Calculated properties

Calculations on a free-standing 0.93 nm diameter [111] nanowire of Pt [Fm-3m] (31 atoms per repeat) with PBEsol (remark: not checked against measurements) yield an excess energy with respect to bulk at 0 K of 0.977 eV/atom and a surface excess energy based on nominal area at 0 K of 2.43 J m-2.
Calculations on a free-standing 0.43 nm thick (10-10) film of Co [P63/mmc] (4 atomic layers, both faces Co-terminated and cut 0.71 Å above the next layer) with RPBE on rescaled PBEsol geometries (remark: not checked against measurements) yield an excess energy with respect to bulk at 0 K of 0.636 eV/atom and a surface excess energy based on nominal area at 0 K of 1.99 J m-2.
Calculations on a free-standing 0.44 nm diameter [001] nanowire of PtSi [#62] (6 atoms per unit cell, composition Pt₃Si₃) with PBEsol on rescaled r2SCAN geometries (remark: not checked against measurements; partly reconstructed from the ideal cut) yield an excess energy with respect to bulk at 0 K of 1.533 eV/atom and a surface excess energy based on nominal area at 0 K of 1.81 J m-2.
With PBEsol on rescaled r2SCAN geometries, we obtain for a free-standing 0.41 nm thick (100) film of Ag [Fm-3m] (2 atomic layers) (remark: not checked against measurements) an excess energy with respect to bulk at 0 K of 0.582 eV/atom and a surface excess energy based on nominal area at 0 K of 1.14 J m-2.
Calculations on a free-standing 0.96 nm diameter [2-1-10] nanowire of Os [P63/mmc] (14 atoms per repeat) with RPBE on rescaled r2SCAN geometries (remark: not checked against measurements) yield an excess energy with respect to bulk at 0 K of 1.242 eV/atom and a surface excess energy based on nominal area at 0 K of 3.33 J m-2.
Calculations on a free-standing 1.16 nm diameter [110] nanowire of Al₃Sc [#221] (36 atoms per unit cell, composition Al₂₇Sc₉) with PBEsol on rescaled r2SCAN geometries (remark: not checked against measurements) yield an excess energy with respect to bulk at 0 K of 0.596 eV/atom and a surface excess energy based on nominal area at 0 K of 1.64 J m-2.
With PBEsol on rescaled r2SCAN geometries, we obtain for a free-standing 0.54 nm thick (100) film of Cu [#225] (3-layer slab) (remark: not checked against measurements) an excess energy with respect to bulk at 0 K of 0.474 eV/atom and a surface excess energy based on nominal area at 0 K of 1.79 J m-2.
Calculations on a free-standing 1.41 nm thick (110) film of Nb [#229] (6-layer slab) with r2SCAN (remark: not checked against measurements) yield an excess energy with respect to bulk at 0 K of 0.356 eV/atom and a surface excess energy based on nominal area at 0 K of 2.20 J m-2.